- TiAl (P6_3/mmc, no. 194): LDA volume 15.8 Å3/atom
- MoNb (Fd-3m, no. 227): PBEsol volume 16.2 Å3/atom